Ir(111) surface with a 1/4 ML (2×2) oxygen overlayer in fcc hollow sites, surface Ir atom (bonded to H and 9 Ir, and to B of the adsorbate; 1.1 Å below the adsorbate-free surface's top heavy atom; one of 2 alike) beside reacted BH3 (split into B (on Ir and O), 2 × H (on Ir) and OH (with O from the slab, with no bond to the surface)), coverage = 0.98/nm2 | r2SCAN+rVV10 (remark: other products may be lower) | length of the Ir–H bond: 1.58 Å | minimum bond distance r_min(Ir–Ir): 2.71 Å | longest Ir–Ir bond length: 2.80 Å | length of the Ir-B bond to the adsorbed species: 2.10 Å